Calculated properties

- NaBiF4 (space group P4/mmm): GGA-PBEsol formation energy per atom -2.60 eV per atom
- orthorhombic Ag1 Ni2 Pd1 Sn2 (space group Cmmm), +2.4% (100) biaxial strain, out-of-plane dimension fixed: AM05 calculated band gap 0.00 eV
- cubic Ag1 Ti3 (space group Pm3̄n), -3% isotropic strain within the (001) plane: EAM (force field) elastic strain energy 24.03 meV/atom, ⟨σ_∥⟩ (tension positive) -7.441 GPa
- orthorhombic Cd1 Pd1 (space group Pnma): r²SCAN formation energy per atom -0.39 eV per atom
- tetragonal Al1 As5 Ga2 Sc2 (space group I4̄m2): r²SCAN hole eff. mass (directional harmonic avg.) 0.563 m₀
- monoclinic Ba1 S6 Sc2 Sr1 (space group Cm): Hartree-Fock calculated band gap 9.78 eV
- rhombohedral Al3 Co1 Ta2 (space group R3̄m): GGA-PBEsol (remark: doubtful) Drude ħω_p (c-axis component) 3.674 eV
- tetragonal Al2 Mg1 Se4 (space group P4̄2m): GGA-PBEsol static ε_r 8.4
- NiSc2O (space group R3m): WC calculated band gap 0.00 eV
- tetragonal Nb7 V1 (space group I4/mmm): PET-MAD-S 1.6 (machine-learned potential) formation energy per atom 0.02 eV per atom
- monoclinic Al1 Ga4 In1 P2 Sb4 (space group Cm): DFT-LDA (remark: doubtful: it includes the strain energy of another functional's geometry) ΔE_mix vs. P3m1 InGa₂PSb₂ and P3m1 AlGa₂PSb₂ 0.424 meV/atom
- tetragonal Mg1 Pt2 Y1 (space group P4/mmm): HSE calculated band gap 0.00 eV
- Sc2C (space group P63mc): r²SCAN volumetric mass density 3.159 g cm⁻³, average distance from each atom to its closest neighbor 2.278 Å, cell length a 3.326 Å, c-axis length 11.18 Å, mean distance between the carbon site and the 6 closest atoms 2.281 Å
- trigonal Ba2 Ca1 Te3 (space group P3̄m1): GGA-PBEsol formation energy per atom -1.73 eV per atom
- cubic Cu3 Sb1 Te4 (space group P4̄3m): optPBE-vdW density of states within about 0.4 eV of the Fermi energy 0.525 states/eV per atom
- trigonal Co1 Ni1 Sn2 (space group P3̄m1): r²SCAN atomic volume 16.8 Å^3/atom